Calculated properties

CdSn2Se3 [Immm] | SOGGA | calculated band-gap energy 0.00 eV